Calculated properties

At the B2GP-PLYP-D3(BJ)//ωB97X-D3(BJ) level, the gas-phase ion-pair formation e⁻ + Hf(MeCp)(NMe2) → Hf(MeCp)⁺ + NMe2⁻ + e⁻ (remark: not checked against measurements; a ground state's spin is unsure) shows a thermochemical threshold energy at 0 K of 9.34 eV.
According to LAK on r2SCAN geometries, a Ga atom (neighbours O at 1.85, 1.86, 1.86 and 1.91 Å; nearest metal In at 3.12 Å; 4.57 Å from the defect) at an O vacancy (charge +1; the missing O was bonded to 2 In and 2 Zn; nearest metals In at 2.0 Å, Zn at 2.1 Å, Zn at 2.3 Å, In at 2.8 Å and Zn at 3.2 Å) in amorphous multicomponent oxide with In, Ga and Zn cations in a mole ratio of 1:3:2 (remark: a learned potential made the glass; this form is never the stable one in HSE06) has a net s spin on the atom (in its PAW sphere) of 0.007 electrons, a net p spin on the atom (in its PAW sphere) of 0.007 electrons and a net d spin on the atom (in its PAW sphere) of 0.001 electrons.
According to HSE06 on r2SCAN geometries, Ge on N's site at the prismatic stacking fault on (11-20) in AlN (space group P63mc) (with a shift of 1/2[1-101], charge -1) (remark: not checked against measurements) has a segregation energy (on the site nearest the fault plane, negative if bound) of -1.236 eV.
According to harmonic transition-state theory on RPBE//rev-vdW-DF2, CH4* dissociation to CH3* and H* on the Al/Ni-terminated NiAl(110) surface at a preadsorbed Al coverage of 12.8 nm⁻² (0.94 nm² cell) has a log10 of the forward rate constant in s⁻¹ (200 °C) of -6.1, a log10 of the forward rate constant in s⁻¹ (300 °C) of -3.3, a log10 of the forward rate constant in s⁻¹ (400 °C) of -1.3 and a log10 of the reaction probability per collision from the gas (300 °C) of -15.8.
At the harmonic transition-state theory on r2SCAN+rVV10//rev-vdW-DF2 level, SiF4* → SiF3* + F* on the Si-terminated tetragonal WSi2(112) surface (remark: the same calculation in rev-vdW-DF2 missed its lab check on barriers; DFT didn't follow the whole path) shows a log10 of the forward rate constant in s⁻¹ (200 °C) of 1.4, a log10 of the forward rate constant in s⁻¹ (300 °C) of 3.1, a log10 of the forward rate constant in s⁻¹ (400 °C) of 4.3, a log10 of the backward rate constant in s⁻¹ (300 °C, per site at unit coverages) of -6.3 and a log10 of the reaction probability per collision from the gas (300 °C) of -9.7.
At the r2SCAN+rVV10 level, wurtzite GaN doped with 16.7% Lu on the cation sites ((0001) film at -1% biaxial strain, one quasi-random Ga40Lu8N48 cell) shows a density of 7.052 g/cm³, an effective polar phonon frequency (perpendicular to c) of 544 cm-1 and an effective polar phonon frequency (along c) of 500 cm-1.
At the LDA level, polar orthorhombic ZrO2 (space group Pca2_1) with 12.5% of the cations replaced by In and 12.5% by Ta (stress-free, one quasi-random Zr24In4Ta4O64 cell, uniform polarization reversal through the tetragonal structure) (remark: not checked against measurements) shows a switching barrier of 47.3 meV per formula unit, an energy of the reversed state relative to the start, with the dopants left in place of 0.5 meV per formula unit and a spontaneous polarization (half the charge switched along c) of 55.7 μC/cm².
According to harmonic transition-state theory on optB88-vdW//rev-vdW-DF2, the reaction cyclo[C(CH2CH3)CH2CH2CH2CH2]* → cyclo[C(CH2CH3)CH2CH2CH2CH]* + H* on Ru(10-15) (remark: the same calculation in rev-vdW-DF2 missed its lab check on barriers) has a log10 of the forward rate constant in s⁻¹ (200 °C) of 13.0, a log10 of the forward rate constant in s⁻¹ (300 °C) of 13.1, a log10 of the forward rate constant in s⁻¹ (400 °C) of 13.1 and a log10 of the backward rate constant in s⁻¹ (300 °C, per site at unit coverages) of 6.2.
According to scalar-relativistic LDA, a free pair of neutral nitrogen and tellurium atoms (lowest electronic state found, relative to the separate atoms) (remark: not checked against measurements) has an interaction energy (0.45 Å apart) of 1026.1 eV, an interaction energy (0.5 Å apart) of 760.6 eV, an interaction energy (0.6 Å apart) of 430.2 eV, an interaction energy (0.7 Å apart) of 254.9 eV, an interaction energy (0.8 Å apart) of 158.3 eV and an interaction energy (0.9 Å apart) of 100.9 eV.
According to LDA, polar orthorhombic (Pca21) Hf0.5Zr0.5O2 with Ge on 3.12% of the cation sites and uncompensated vacancies on 1.56% of the O sites (stress-free, one quasi-random Zr16Hf15GeO63 cell, uniform polarization reversal through the tetragonal structure) (remark: not checked against measurements) has a switching barrier of 45.2 meV per formula unit, an energy of the reversed state relative to the start, with the dopants left in place of 27.3 meV per formula unit and a spontaneous polarization (half the charge switched along c) of 51.3 μC/cm².
According to r2SCAN+rVV10, the etch step SF4(g) → 3 F (each on 1 Si) + SF (on 1 N), with the surface's Si-N parted (SF4 breaking its S-F bond) on bare β-Si3N4(0001) (1.50 nm² cell) (remark: not checked against measurements; the surface is metastable, as it has a lower form) has a reaction energy (from the separated reactants to the product) of -8.43 eV.
At the r²SCAN level, the (201)[010] symmetric tilt grain boundary in rutile TiO2 (remark: not checked against measurements; may depend on the cell's size) shows a work of separation to the crystal's plain, relaxed faces of 1.18 J/m².
At the r2SCAN on r2SCAN+rVV10 geometries level, a surface O atom (bonded to 4 Y; 1.8 Å below the surface's top heavy atom; one of 12 alike) of fluorinated bixbyite Y2O3(111) with a bridging fluorine density of 3.1 × 10¹⁴ cm⁻² shows a Bader charge of O (ground state) of -1.46 e, a Bader charge of O (with the core hole, counting its charge) of -0.87 e and a range of the initial-state O 1s shifts over the like atoms (highest less lowest) of 0.46 eV.
At the HSE level, O-vacancy defect near the interface of an amorphous Al2O3 film on amorphous InGa3Zn2O8 (4.9 Å into the amorphous InGa3Zn2O8 from interface 1, at a site bonded to 1 Ga + 1 In + 1 Zn) (remark: one site in one model; a metastable level; the glass itself may hold the carrier; this method missed its lab check) shows a transition level above valence band of amorphous InGa3Zn2O8 (+1/0) of 2.71 eV, a transition level below conduction band of amorphous InGa3Zn2O8 (+1/0) of 0.15 eV, a transition level above valence band of amorphous Al2O3 (+1/0) of 2.48 eV and a transition level below conduction band of amorphous Al2O3 (+1/0) of 2.96 eV.
At the GGA-PBEsol level, t-phase HfO2 (space group P42/nmc) (clamped to the polar phase's (101) plane at 0% biaxial strain, in its own lowest orientation) (remark: not checked against measurements) shows a mean optical permittivity of 5.18.
According to GGA-PBEsol, the Σ9 (114)[1-10] symmetric tilt grain boundary in bcc Ta (remark: the same calculation in r2SCAN missed its lab check; may depend on the cell's size) has a grain boundary energy of 1.328 J/m².
According to rev-vdW-DF2, the band of the bend of OH bonded to Si (the lower in wavenumber of 2 such; 2 modes per cell) at the reacting site after the step Hf-O-H* + HfCl4 → Hf-O-HfCl3* + HCl (earlier: HfCl4 binds at O-H and loses Cl as HCl, then H2O replaces the grafted group's Cl with OH, releasing HCl (three times)) on OH-terminated α-cristobalite SiO2(101) with 4.9 single Si-OH groups per nm² (1.6 nm² cell) (remark: such values missed their lab check in r2SCAN+rVV10; the product may have lower forms; less sure, as it couples to atoms that were held) has a harmonic wavenumber (intensity-weighted mean) of 857 cm-1.
According to LAK on r2SCAN geometries, an In atom (neighbours O at 2.02, 2.03, 2.15, 2.32 and 2.42 Å; nearest metal In at 3.12 Å; 2.77 Å from the defect) at an O vacancy (charge +1; the missing O was bonded to 3 In and 1 Ga; nearest metals In at 2.1 Å, In at 2.3 Å, Ga at 2.7 Å, In at 2.8 Å and In at 3.6 Å) in a-InGaZnO4 obtained at a quenching rate of 270 K ps⁻¹ (remark: a learned potential made the glass; it may ionize in a larger cell; this form is never the stable one in HSE06) has a net s spin on the atom (in its PAW sphere) of 0.006 electrons, a net p spin on the atom (in its PAW sphere) of -0.002 electrons and a net d spin on the atom (in its PAW sphere) of 0.000 electrons.
At the r2SCAN+rVV10 level, InMe3 adsorbed on bare C54-TiSi2(001) (coverage 0.64 per nm², intact) (remark: the thin slab distorts; the surface is metastable, as it has a lower form; at best metastable, as a reacted form is lower in r2SCAN+rVV10) shows a deformation energy of the surface of 0.21 eV, a deformation energy of the adsorbate of 1.23 eV, an interaction energy of the deformed adsorbate and surface of -3.20 eV and a nonlocal dispersion term of the adsorption energy of -0.45 eV.
At the r²SCAN level, the 15 O atoms (those within 4 Å of the defect) at an O vacancy holding two H (charge 0; as two H on metals; the missing O was bonded to 2 In and 1 Ga; nearest metals Ga at 1.8 Å, In at 2.1 Å, In at 2.4 Å, Ga at 3.4 Å and Zn at 3.5 Å) in amorphous multicomponent oxide with In, Ga and Zn cations in a mole ratio of 3:1:2 (remark: not checked against measurements; a learned potential made the glass) shows a mean initial-state O 1s binding-energy shift (relative to the same atoms without the defect) of -0.04 eV.
At the RPBE on rescaled r2SCAN geometries level, a free-standing 0.89 nm thick (100) film of Cu (space group Fm-3m) (5 atomic layers) (remark: this method missed its lab check on elements' work functions) shows a work function of 4.24 eV.
At the r2SCAN+rVV10 level, o-HfO2 (Pca2₁, polar) with 1.56% of O sites vacant and uncompensated ((111) film at +2% biaxial strain, Hf32O63 cell, uniform polarization reversal with the polar and spacer layers swapping roles) (remark: another path to the same state is lower) shows a volume per cation site (at the transition state) of 35.27 Å³ and a theoretical band gap (at the transition state) of 2.2 eV.
According to RPBE, substitutional Cu on Si sites at the Σ11 (113)[1-10] symmetric tilt grain boundary of fluorite-type NiSi2 (one solute atom per 0.72 nm²) (remark: not checked against measurements) has a Rice-Wang change in the work of separation per solute atom (negative if embrittling) (solute at its most stable site on either fracture surface) of 0.46 eV.
According to r²SCAN, a Zn atom (bonded to 4 O; 3.30 Å from the defect) at interstitial H (charge +1; as a hydroxyl; nearest metals Zn at 2.2 Å, Zn at 2.3 Å, Zn at 2.4 Å, In at 2.8 Å and In at 2.9 Å) in amorphous In-Ga-Zn oxide (In:Ga:Zn = 5:1:6) (remark: such values missed their lab check; a learned potential made the glass) has a quadrupole coupling C_Q of ⁶⁷Zn of 12.7 MHz and a field-gradient asymmetry η of 0.47.